Relaxed structures from a DFT study of Be on B's site next to interstitial H in BN (F-43m)

They can include metastable forms and reference structures, such as a clean host or a free molecule. Learned potentials proposed many of the starting structures, and made any amorphous part.

A periodic cell (B127BeHN128, charge -2), relaxed in DD-r2SCAN (22.4% exact exchange):
257
Lattice="-7.1836 7.1836 7.1836 7.1836 -7.1836 7.1836 7.1836 7.1836 -7.1836" pbc="T T T"
N 6.285 6.286 -4.494
B 3.594 3.593 -3.591
B 5.393 5.393 -3.597
B 3.595 7.188 -3.595
N 6.296 4.496 -2.705
N 4.494 6.294 -2.703
N 2.695 8.083 -2.695
N 4.487 9.879 -2.692
B 7.187 1.803 -1.8
B 1.802 3.585 -1.798
B 5.4 3.6 -1.806
B 8.983 3.594 -1.799
B 3.601 5.394 -1.802
B 7.191 5.395 -1.803
B 1.801 7.182 -1.793
B 5.393 7.191 -1.802
B 3.593 8.982 -1.797
N 4.486 0.901 -0.899
N 8.081 0.905 -0.892
N 2.697 2.689 -0.945
N 6.309 2.701 -0.92
N 9.878 2.694 -0.898
N 0.903 4.484 -0.892
N 4.513 4.511 -0.931
N 8.089 4.495 -0.903
N 2.699 6.293 -0.905
N 6.295 6.296 -0.905
N 0.903 8.079 -0.892
N 4.492 8.086 -0.9
N 2.693 9.876 -0.898
B 7.176 0.006 0.009
B 10.771 0 0.001
B 1.787 1.758 -0.01
B 5.399 1.818 0
B 8.976 1.799 0.002
B 12.57 1.791 -0.001
B -0.003 3.582 0.013
B 3.628 3.6 -0.01
B 7.188 3.599 -0.006
B 1.804 5.39 0.013
B 5.397 5.395 -0.009
B 0.005 7.175 0.012
B 3.595 7.184 -0.001
B 1.798 8.976 0.002
B 3.588 10.778 0.002
B 1.787 12.566 -0.006
N 2.634 0.791 0.838
N 4.596 2.752 0.838
N 8.081 -0.898 0.903
N 6.292 0.897 0.902
N 9.876 0.899 0.9
N 13.458 0.887 0.894
N 0.84 2.655 0.868
H 2.729 2.657 0.93
N 8.083 2.697 0.898
N 11.671 2.691 0.898
N -0.901 4.489 0.906
N 2.732 4.547 0.868
N 6.308 4.512 0.892
N 0.898 6.288 0.906
N 4.499 6.296 0.894
N -0.898 8.081 0.902
N 2.695 8.083 0.898
N 0.898 9.876 0.898
N 4.487 9.878 0.9
N 2.69 11.671 0.898
N 0.874 13.446 0.892
B 2.063 3.324 1.577
B 3.591 -1.791 1.798
B 7.186 -1.799 1.803
B 10.774 -1.796 1.795
B 1.795 -0.011 1.775
B 5.385 0.001 1.819
B 8.977 0.001 1.798
B 12.571 -0.001 1.792
B -0.005 1.8 1.795
Be 3.577 1.809 1.788
B 7.177 1.795 1.798
B 10.776 1.796 1.795
B -1.789 3.592 1.8
B 5.397 3.592 1.775
B 8.978 3.591 1.794
B 0.012 5.375 1.834
B 3.587 5.391 1.795
B 7.187 5.393 1.789
B -1.799 7.186 1.805
B 1.794 7.176 1.8
B 5.388 7.183 1.792
B 0.001 8.977 1.798
B 3.59 8.978 1.795
B 1.796 10.776 1.794
B -0.006 12.566 1.789
N 4.491 -2.697 2.697
N 11.674 -2.693 2.691
N 2.695 -0.905 2.696
N 6.302 -0.915 2.7
N 9.878 -0.897 2.693
N 4.546 0.841 2.746
N 0.896 0.901 2.693
N 8.084 0.896 2.697
N 11.673 0.9 2.692
N -0.904 2.698 2.698
N 6.291 2.691 2.696
N 9.877 2.692 2.692
N -2.697 4.491 2.696
N 4.486 4.49 2.693
N 8.082 4.488 2.691
N -0.919 6.305 2.701
N 2.688 6.291 2.698
N 6.284 6.285 2.69
N 0.896 8.084 2.696
N 4.487 8.081 2.692
N -0.897 9.878 2.692
N 2.694 9.877 2.692
N 0.899 11.672 2.691
N 2.666 2.72 2.834
N 0.832 4.555 2.759
B 3.592 -3.592 3.591
B 1.803 -1.79 3.588
B 5.393 -1.8 3.599
B 8.983 -1.798 3.595
B 0.008 0.011 3.584
B 3.612 0.003 3.592
B 7.186 -0.007 3.599
B -1.791 1.805 3.59
B 1.796 1.821 3.612
B 5.383 1.775 3.592
B 8.979 1.794 3.591
B 0.01 3.626 3.587
B 3.565 3.591 3.612
B 7.177 3.584 3.588
B -1.8 5.395 3.601
B 1.761 5.376 3.587
B 5.376 5.378 3.584
B 8.975 5.381 3.587
B -0.008 7.186 3.601
B 3.582 7.177 3.59
B 7.177 7.178 3.586
B -1.797 8.983 3.593
B 1.796 8.979 3.59
B 5.382 8.975 3.588
B 0.005 10.778 3.587
N 2.697 -2.696 4.491
N 6.289 -2.701 4.495
N 9.881 -2.69 4.484
N 0.903 -0.894 4.487
N 4.496 -0.915 4.507
N 8.088 -0.903 4.495
N -0.898 0.903 4.489
N 2.697 0.891 4.505
N 6.301 0.891 4.507
N 0.876 2.702 4.516
N 4.496 2.69 4.505
N 8.082 2.69 4.491
N -0.921 4.499 4.512
N 2.685 4.511 4.516
N 6.281 4.484 4.487
N 9.874 4.482 4.484
N -2.703 6.289 4.493
N 0.888 6.308 4.512
N 4.483 6.284 4.489
N 8.074 6.274 4.478
N -0.902 8.089 4.493
N 2.691 8.084 4.492
N 6.276 8.076 4.481
N -2.688 9.881 4.481
N 0.905 9.88 4.484
N 4.487 9.875 4.488
B 5.389 -3.598 5.391
B 3.599 -1.8 5.393
B 7.191 -1.805 5.399
B 1.804 0.004 5.386
B 5.395 -0.008 5.395
B -0.004 1.809 5.39
B 3.593 1.793 5.387
B 7.187 1.788 5.393
B -1.802 3.601 5.394
B 1.787 3.599 5.389
B 5.383 3.582 5.386
B 8.976 3.587 5.385
B -3.6 5.383 5.384
B -0.011 5.398 5.395
B 3.578 5.39 5.39
B 7.175 5.379 5.38
B -1.806 7.193 5.397
B 1.786 7.189 5.394
B 5.379 7.177 5.382
B -3.593 8.98 5.382
B 3.589 8.977 5.387
N 6.277 -4.496 6.279
N 4.491 -2.7 6.292
N 2.697 -0.901 6.29
N 6.291 -0.905 6.295
N 0.899 0.901 6.288
N 4.494 0.893 6.293
N -0.906 2.697 6.295
N 2.692 2.695 6.292
N 6.287 2.689 6.29
N -2.702 4.489 6.292
N 0.89 4.496 6.296
N 4.485 4.488 6.288
N 8.075 4.481 6.281
N -4.498 6.261 6.263
N -0.906 6.292 6.296
N 2.689 6.292 6.295
N 6.274 6.276 6.279
N 4.485 8.078 6.284
B 3.594 -3.595 7.186
B 1.801 -1.794 7.182
B 5.395 -1.802 7.195
B 0.005 0.006 7.18
B 3.595 -0.002 7.186
B -1.797 1.8 7.185
B 1.797 1.798 7.182
B 5.389 1.791 7.186
B -0.004 3.596 7.187
B 3.589 3.59 7.182
B 7.18 3.586 7.182
B -1.803 5.394 7.192
B 1.791 5.391 7.187
B 5.381 5.381 7.18
B -3.615 7.171 7.184
B 7.175 7.173 7.175
N 2.695 -2.695 8.082
N 0.905 -0.892 8.08
N 4.489 -0.899 8.085
N -0.896 0.901 8.081
N 2.695 0.899 8.083
N 0.897 2.695 8.084
N 4.488 2.692 8.083
N -0.899 4.489 8.087
N 2.692 4.489 8.084
N 6.279 4.482 8.08
N -2.694 6.279 8.086
N 4.485 6.283 8.081
B 3.593 -1.798 8.981
B 1.798 0.001 8.978
B -0.001 1.796 8.979
B 3.59 1.796 8.981
B -1.798 3.593 8.982
B 1.796 3.591 8.982
B 5.386 3.589 8.978
N 2.692 -0.9 9.876
N 0.896 0.896 9.875
N 4.484 0.903 9.878
N -0.9 2.692 9.877
N 2.693 2.694 9.877
N 0.902 4.485 9.879
B 3.592 -3.593 10.774
B 3.588 0 10.777
B 1.794 1.793 10.776
B 0 3.587 10.778
N 2.689 0.891 11.665
N 0.893 2.689 11.668
B 1.787 -0.013 12.561
B -0.007 1.785 12.565
N 0.876 0.873 13.436

A periodic cell (B127BeHN128), relaxed in r2SCAN:
257
Lattice="-7.2192 7.2192 7.2192 7.2192 -7.2192 7.2192 7.2192 7.2192 -7.2192" pbc="T T T"
B 7.218 5.415 -5.414
B 5.413 7.22 -5.414
N 4.512 4.513 -4.512
N 8.123 4.515 -4.513
N 6.319 6.319 -4.513
N 4.512 8.122 -4.512
B 7.22 3.611 -3.61
B 5.415 5.416 -3.61
B 3.609 7.22 -3.61
N 11.728 2.708 -2.708
N 6.318 4.514 -2.709
N 4.512 6.319 -2.71
N 2.707 8.121 -2.706
N 4.512 9.924 -2.708
B 10.826 1.806 -1.805
B 5.415 3.612 -1.808
B 9.024 3.611 -1.806
B 3.61 5.418 -1.809
B 7.22 5.417 -1.806
B 1.807 7.218 -1.802
B 5.414 7.221 -1.806
B 3.609 9.023 -1.805
N 8.12 0.904 -0.902
N 11.729 0.903 -0.902
N 2.699 2.704 -0.912
N 6.324 2.707 -0.913
N 9.925 2.707 -0.902
N 0.902 4.51 -0.902
N 4.511 4.521 -0.913
N 8.123 4.514 -0.904
N 2.708 6.316 -0.902
N 6.317 6.319 -0.904
N 0.908 8.121 -0.895
N 4.511 8.121 -0.902
N 2.707 9.925 -0.902
B 1.742 1.8 -0.063
B 7.217 0.002 0.003
B 10.826 0.003 0.003
B 5.425 1.813 -0.003
B 9.022 1.805 0
B 12.631 1.805 -0.001
B 3.617 3.622 -0.003
B 7.222 3.612 -0.003
B 10.828 3.608 0.002
B 1.805 5.413 0.003
B 5.415 5.419 -0.003
B 0.002 7.218 0.005
B 3.609 7.219 0
B 1.807 9.023 0.003
B 5.411 9.024 0.002
B -0.002 10.827 0.002
B 3.608 10.827 -0.001
B 1.801 12.623 -0.007
N 2.63 0.827 0.766
H 3.348 1.544 0.835
N 0.903 -0.9 0.899
N 8.12 -0.901 0.905
N 11.73 -0.901 0.904
N 6.316 0.903 0.905
N 9.925 0.904 0.904
N 13.534 0.901 0.901
N 0.9 2.7 0.897
N 4.553 2.75 0.861
N 8.121 2.707 0.902
N 11.73 2.705 0.903
N -0.904 4.51 0.903
N 2.707 4.512 0.905
N 6.327 4.523 0.901
N 9.925 4.511 0.903
N 0.902 6.316 0.905
N 4.511 6.317 0.902
N -0.902 8.121 0.905
N 2.707 8.121 0.904
N 6.314 8.122 0.903
N 0.902 9.927 0.904
N 4.509 9.927 0.903
N -0.902 11.732 0.904
N 2.705 11.731 0.901
B 3.609 -1.804 1.803
B 7.221 -1.808 1.808
B 10.828 -1.804 1.806
B 1.801 -0.002 1.82
B 5.42 -0.003 1.822
B 9.023 0 1.806
B 0 1.805 1.803
B 7.219 1.804 1.807
B 10.828 1.804 1.805
B -1.805 3.608 1.805
B 1.8 3.616 1.822
B 5.43 3.626 1.799
B 9.023 3.608 1.804
B -0.005 5.418 1.808
B 3.608 5.415 1.807
B 7.223 5.419 1.803
B -1.806 7.22 1.805
B 1.804 7.219 1.806
B 5.412 7.22 1.804
B 0 9.024 1.806
B 3.607 9.024 1.805
B -1.805 10.83 1.806
B 1.804 10.829 1.805
Be 3.791 1.987 2.084
N 4.51 -2.706 2.707
N 2.713 -0.894 2.707
N 6.328 -0.916 2.71
N 9.926 -0.902 2.708
N 0.909 0.91 2.707
N 8.122 0.901 2.71
N -0.902 2.706 2.707
N 6.321 2.706 2.713
N 9.926 2.704 2.705
N 0.888 4.524 2.71
N 4.51 4.517 2.713
N 8.121 4.511 2.705
N -0.906 6.32 2.707
N 2.705 6.318 2.71
N 6.314 6.317 2.705
N 0.902 8.122 2.708
N 4.508 8.122 2.705
N -0.903 9.928 2.707
N 2.706 9.927 2.707
N 4.58 0.84 2.785
N 2.644 2.776 2.785
B 3.608 -3.608 3.609
B 10.828 -3.609 3.608
B 1.806 -1.801 3.611
B 5.416 -1.808 3.615
B 9.024 -1.806 3.609
B 0.002 0.003 3.611
B 3.63 -0.005 3.63
B 7.225 -0.006 3.615
B -1.804 1.804 3.609
B 1.799 1.826 3.63
B 5.441 1.784 3.642
B 9.024 1.803 3.61
B -0.005 3.613 3.615
B 3.587 3.637 3.642
B 7.22 3.609 3.612
B 10.828 3.604 3.605
B -1.806 5.414 3.607
B 1.798 5.421 3.615
B 5.412 5.416 3.612
B 9.022 5.41 3.603
B -0.002 7.221 3.609
B 3.607 7.22 3.61
B 7.213 7.219 3.603
B -1.806 9.024 3.608
B 1.804 9.025 3.609
B 5.407 9.024 3.605
N 2.707 -2.706 4.512
N 6.317 -2.71 4.514
N 9.926 -2.707 4.51
N 0.904 -0.9 4.512
N 4.515 -0.918 4.532
N 8.125 -0.906 4.515
N -0.902 0.903 4.512
N 2.709 0.906 4.521
N 6.338 0.898 4.537
N 0.886 2.711 4.532
N 4.513 2.709 4.524
N 8.123 2.706 4.515
N -0.907 4.514 4.514
N 2.701 4.534 4.537
N 6.315 4.511 4.513
N 9.925 4.502 4.502
N -2.709 6.313 4.506
N 0.898 6.321 4.515
N 4.509 6.319 4.515
N 8.115 6.312 4.503
N -0.903 8.122 4.51
N 2.705 8.123 4.513
N 6.306 8.122 4.502
N -2.709 9.926 4.51
N 0.904 9.928 4.509
B 5.411 -3.61 5.415
B 9.021 -3.607 5.408
B 3.612 -1.809 5.422
B 7.22 -1.807 5.417
B 1.807 0.003 5.417
B 5.419 -0.006 5.426
B -0.006 1.808 5.422
B 3.609 1.806 5.421
B 7.228 1.802 5.426
B -1.807 3.608 5.415
B 1.798 3.615 5.426
B 5.414 3.61 5.42
B 9.024 3.605 5.412
B -3.612 5.397 5.396
B -0.003 5.416 5.417
B 3.605 5.424 5.426
B 7.215 5.411 5.412
B -1.803 7.217 5.408
B 1.802 7.222 5.417
B 5.409 7.22 5.412
B -3.613 9.021 5.405
B 0.002 9.026 5.411
N 6.312 -4.513 6.314
N 4.511 -2.712 6.322
N 2.707 -0.903 6.32
N 6.32 -0.906 6.324
N 0.901 0.903 6.32
N 4.513 0.901 6.322
N -0.908 2.707 6.322
N 2.705 2.71 6.322
N 6.318 2.707 6.322
N -2.709 4.509 6.314
N 0.897 4.516 6.324
N 4.511 4.515 6.322
N 8.118 4.508 6.315
N -4.518 6.286 6.283
N -0.905 6.318 6.317
N 2.705 6.324 6.324
N 6.312 6.314 6.315
N -2.712 8.114 6.308
B 7.216 -3.609 7.218
B 1.805 -1.804 7.219
B 5.414 -1.808 7.222
B 0 0.002 7.219
B 3.61 0 7.221
B 1.803 1.806 7.221
B 5.415 1.804 7.222
B -0.004 3.611 7.222
B 3.608 3.611 7.222
B -1.806 5.412 7.218
B 1.802 5.418 7.224
B 5.411 5.414 7.221
B -3.616 7.158 7.157
B 7.207 7.216 7.213
N 0.904 -0.9 8.122
N 4.511 -0.904 8.123
N 2.707 0.903 8.123
N 0.9 2.708 8.123
N 4.512 2.708 8.124
N -0.905 4.512 8.123
N 2.706 4.513 8.124
N -2.715 6.315 8.116
B 3.609 -1.807 9.023
B 1.805 0.001 9.022
B -0.003 1.806 9.023
B 3.609 1.805 9.024
B -1.808 3.611 9.024
B 1.804 3.609 9.025
N 4.512 -2.71 9.925
N 2.706 -0.904 9.924
N 0.899 0.902 9.924
N 4.511 0.903 9.926
N -0.906 2.708 9.925
N 2.706 2.707 9.926
N 0.904 4.509 9.926
B 3.609 -0.002 10.824
B 1.801 1.805 10.824
B -0.002 3.61 10.827
N 2.703 0.899 11.725
N 0.898 2.707 11.725
B 1.794 -0.009 12.612
B -0.019 1.804 12.615
N 0.87 0.897 13.502

A periodic cell (B127BeHN128, charge -2), relaxed in r2SCAN:
257
Lattice="-7.2192 7.2192 7.2192 7.2192 -7.2192 7.2192 7.2192 7.2192 -7.2192" pbc="T T T"
N 6.316 6.317 -4.516
B 3.612 3.611 -3.609
B 5.42 5.42 -3.615
B 3.613 7.223 -3.613
N 6.327 4.518 -2.719
N 4.516 6.326 -2.716
N 2.709 8.123 -2.709
B 7.223 1.812 -1.808
B 1.811 3.602 -1.807
B 5.427 3.618 -1.815
B 9.028 3.612 -1.808
B 3.62 5.42 -1.811
B 7.227 5.422 -1.812
B 1.811 7.217 -1.802
B 5.42 7.227 -1.811
B 3.611 9.026 -1.806
N 2.711 2.703 -0.95
N 4.507 0.906 -0.903
N 8.121 0.91 -0.896
N 6.34 2.715 -0.925
N 9.926 2.707 -0.902
N 0.908 4.506 -0.896
N 4.535 4.533 -0.935
N 8.13 4.518 -0.908
N 2.713 6.325 -0.909
N 6.326 6.327 -0.91
N 0.908 8.119 -0.896
N 4.514 8.126 -0.905
N 2.706 9.925 -0.902
B 7.212 0.007 0.009
B 10.824 0 0.001
B 1.797 1.768 -0.009
B 5.426 1.828 0.001
B 9.02 1.808 0.002
B 12.632 1.8 -0.002
B -0.003 3.599 0.013
B 3.645 3.617 -0.009
B 7.223 3.617 -0.007
B 1.814 5.417 0.013
B 5.424 5.422 -0.009
B 0.005 7.21 0.012
B 3.614 7.219 -0.002
B 1.807 9.02 0.002
B 1.796 12.628 -0.007
N 2.648 0.795 0.843
N 4.618 2.765 0.843
N 8.121 -0.902 0.907
N 6.323 0.902 0.907
N 9.925 0.904 0.904
N 13.524 0.891 0.898
N 0.842 2.668 0.873
H 2.739 2.674 0.937
N 8.123 2.71 0.902
N 11.729 2.704 0.903
N -0.906 4.511 0.91
N 6.34 4.535 0.896
N 2.745 4.571 0.873
N 0.902 6.319 0.91
N 4.522 6.327 0.898
N -0.903 8.121 0.906
N 2.709 8.123 0.903
N 0.903 9.925 0.903
N 4.509 9.927 0.904
N 2.703 11.729 0.902
N 0.878 13.512 0.896
B 2.066 3.347 1.591
B 3.609 -1.799 1.807
B 7.221 -1.808 1.812
B 1.804 -0.01 1.783
B 5.412 0.002 1.828
B 9.022 0 1.807
B 12.633 -0.001 1.8
B -0.005 1.809 1.804
Be 3.596 1.817 1.797
B 7.213 1.804 1.807
B 10.829 1.805 1.804
B -1.798 3.61 1.809
B 5.424 3.609 1.783
B 9.022 3.608 1.803
B 0.012 5.401 1.843
B 3.604 5.419 1.804
B 7.223 5.419 1.798
B -1.808 7.221 1.814
B 1.803 7.211 1.809
B 5.414 7.219 1.8
B 0.001 9.021 1.807
B 3.608 9.022 1.804
B 1.805 10.83 1.803
B -0.006 12.629 1.798
N 4.513 -2.711 2.711
N 2.709 -0.909 2.71
N 6.333 -0.92 2.714
N 9.927 -0.901 2.707
N 0.901 0.906 2.705
N 8.124 0.9 2.711
N 11.731 0.904 2.705
N -0.909 2.712 2.711
N 6.322 2.704 2.71
N 9.926 2.706 2.706
N -2.71 4.513 2.71
N 4.508 4.513 2.705
N 8.122 4.51 2.704
N -0.923 6.336 2.715
N 2.701 6.322 2.711
N 6.315 6.316 2.703
N 0.9 8.124 2.71
N 4.509 8.121 2.705
N -0.901 9.927 2.705
N 2.708 9.926 2.706
N 0.904 11.73 2.704
N 4.568 0.845 2.76
N 2.68 2.733 2.848
N 0.837 4.576 2.771
B 3.61 -3.61 3.609
B 1.812 -1.799 3.605
B 5.42 -1.809 3.618
B 9.028 -1.807 3.613
B 0.009 0.011 3.601
B 3.631 0.003 3.609
B 7.222 -0.007 3.618
B -1.799 1.814 3.608
B 1.806 1.831 3.63
B 5.41 1.783 3.609
B 9.023 1.803 3.609
B 0.01 3.644 3.604
B 3.582 3.607 3.63
B 7.212 3.601 3.605
B 10.828 3.609 3.608
B -1.809 5.422 3.619
B 1.769 5.403 3.604
B 5.402 5.405 3.601
B 9.02 5.408 3.604
B -0.009 7.222 3.619
B 3.599 7.213 3.608
B 7.212 7.213 3.604
B -1.806 9.027 3.611
B 1.805 9.023 3.608
B 5.409 9.019 3.606
B 0.006 10.832 3.604
N 2.71 -2.709 4.513
N 6.321 -2.715 4.517
N 9.93 -2.703 4.506
N 0.908 -0.899 4.509
N 4.518 -0.92 4.53
N 8.128 -0.908 4.517
N -0.902 0.908 4.511
N 2.711 0.895 4.528
N 6.333 0.895 4.53
N -2.71 2.709 4.514
N 0.88 2.715 4.538
N 4.518 2.703 4.528
N 8.122 2.703 4.513
N -0.926 4.521 4.534
N 2.698 4.533 4.538
N 6.312 4.506 4.509
N 9.923 4.504 4.506
N -2.716 6.32 4.515
N 0.892 6.339 4.534
N 4.505 6.315 4.511
N 8.114 6.305 4.5
N -0.907 8.13 4.515
N 2.704 8.124 4.514
N 6.307 8.116 4.503
N -2.701 9.93 4.503
N 0.909 9.929 4.506
N 4.509 9.924 4.51
B 5.415 -3.617 5.417
B 3.617 -1.809 5.42
B 7.228 -1.814 5.426
B 1.814 0.004 5.413
B 5.422 -0.009 5.422
B -0.003 1.818 5.417
B 3.611 1.802 5.414
B 7.223 1.796 5.42
B -1.811 3.619 5.421
B 1.796 3.617 5.416
B 5.409 3.6 5.413
B 9.021 3.605 5.411
B -3.618 5.41 5.411
B -0.012 5.425 5.422
B 3.595 5.417 5.417
B 7.21 5.405 5.407
B -1.815 7.229 5.424
B 1.794 7.224 5.421
B 5.406 7.212 5.408
B -3.611 9.025 5.409
B 3.606 9.021 5.413
N 6.308 -4.519 6.31
N 4.514 -2.714 6.323
N 2.711 -0.905 6.321
N 6.323 -0.91 6.326
N 0.904 0.906 6.319
N 4.516 0.897 6.324
N -0.91 2.711 6.326
N 2.705 2.708 6.323
N 6.318 2.702 6.321
N -2.716 4.512 6.323
N 0.895 4.519 6.327
N 4.507 4.51 6.319
N 8.115 4.503 6.311
N -4.52 6.292 6.294
N -0.911 6.324 6.327
N 2.702 6.323 6.326
N 6.305 6.306 6.309
N 4.506 8.118 6.315
B 3.612 -3.613 7.221
B 1.81 -1.803 7.218
B 5.422 -1.811 7.231
B 0.005 0.006 7.215
B 3.614 -0.002 7.222
B -1.806 1.809 7.22
B 1.806 1.807 7.218
B 5.416 1.8 7.222
B -3.613 3.612 7.221
B -0.004 3.614 7.223
B 3.606 3.608 7.218
B 7.216 3.603 7.218
B -1.813 5.421 7.228
B 1.799 5.417 7.223
B 5.407 5.408 7.215
B -3.634 7.207 7.221
B 7.21 7.208 7.21
N 2.708 -2.709 8.122
N 0.909 -0.896 8.12
N 4.511 -0.903 8.126
N -0.9 0.906 8.121
N 2.708 0.903 8.123
N 0.902 2.708 8.124
N 4.51 2.705 8.123
N -0.904 4.511 8.127
N 2.705 4.512 8.124
N 6.31 4.504 8.12
N -2.708 6.31 8.126
N 4.507 6.314 8.121
B 3.611 -1.807 9.026
B 1.806 0.001 9.022
B -0.001 1.805 9.023
B 3.608 1.805 9.026
B -1.806 3.611 9.026
B 1.805 3.608 9.026
B 5.413 3.607 9.022
B 3.608 5.414 9.023
N 2.705 -0.905 9.924
N 0.9 0.9 9.924
N 4.506 0.907 9.927
N -0.905 2.705 9.926
N 2.706 2.707 9.926
N 0.906 4.507 9.928
N 4.513 4.513 9.924
B 3.605 0 10.83
B 1.802 1.801 10.83
B 0.001 3.605 10.832
N 2.702 0.895 11.722
N 0.897 2.702 11.725
B 1.795 -0.013 12.623
B -0.007 1.794 12.627
N 0.88 0.878 13.503
